rev-vdW-DF2 predicts that the reaction Ru(Me-amd)2(CO)2* → Ru(Me-amd)2(CO)* + CO* on Ru(0001) precovered with 5.0 H per nm² (1.59 nm² cell, Me-amd: N,N'-dimethylacetamidinate) (remark: this method missed its lab check on clean surfaces' barriers; the search may have missed a lower arrangement of the layer) has an activation barrier relative to the adsorbed reactant of 0.62 eV, a saddle-point energy with respect to the gaseous reactant of -3.00 eV and a difference in gas-referenced transition-state energy between the covered and clean surfaces (covered − clean) of 0.21 eV.
RPBE//rev-vdW-DF2 gives the decomposition of surface-bound SiF(CH$_3$)$_3$ to surface-bound Si(CH$_3$)$_3$ and fluorine adatom on Mo(110) (remark: the reactant is unbound in this method, so this means little) an activation barrier relative to the adsorbed reactant of 1.13 eV.